Calculated properties

free-standing GeO$_2$ in the rutile structure (P42/mnm, (100) slab, thickness = 6 cation layers) (2×2 slab, coverage of 3 HF per 51 Å² on each face) was studied in LDA on r²SCAN+rVV10 geometries (remark: not checked against measurements), where its surface energy (mean of both faces, relative to the crystal and free HF at 0 K) equals -0.21 J/m², its energy relative to the bulk rutile (P42/mnm) phase and free HF at 0 K equals -56.2 meV per cation and its energy change from the bare film (per HF taken up, negative if favorable) equals -1.668 eV.
Within r²SCAN on r²SCAN+rVV10 geometries, a free-standing Hf$_{0.5}$Zr$_{0.5}$O$_2$ slab (parent phase: antipolar orthorhombic Pbca, orientation: (010), cation layers: 6) (indexing cell: 10.0 × 5.2 × 5.1 Å, cation order: alternating Hf/Zr planes, HF coverage: 2 per 51 Å² cell on each face) (remark: not checked against measurements) is found to have a surface energy (mean of both faces, relative to the crystal and free HF at 0 K) of 0.11 J/m², an energy relative to the bulk monoclinic (P21/c) phase and free HF at 0 K of 70.6 meV per cation and an energy of the crystal that it was cut from relative to the bulk monoclinic (P21/c) phase of 40.9 meV per cation.
a free-standing (001) film of 5 cation layers cut from antipolar orthorhombic (Pbca) ZrO2 (indexed on a 10.1 × 5.3 × 5.1 Å cell, bare) was studied in PBEsol on r²SCAN+rVV10 geometries (remark: not checked against measurements; it may have no barrier to the lower form; only metastable), where its surface energy (mean of both faces) equals 1.69 J/m², its energy relative to the bulk monoclinic (P21/c) phase equals 598.3 meV per cation and its magnitude of the difference between its faces' vacuum levels equals 0.00 eV.
Within one-shot HSE06 on r²SCAN+rVV10 orbitals and geometries, a free-standing HfO$_2$ slab (parent phase: antipolar orthorhombic Pbca, orientation: (001), cation layers: 4) (indices defined for lattice constants 10.0, 5.2, 5.0 Å, nothing adsorbed) (remark: not checked against measurements; it may have no barrier to the lower form; only metastable) is found to have a surface energy (mean of both faces) of 1.75 J/m² and an energy relative to the bulk monoclinic (P21/c) phase of 766.2 meV per cation.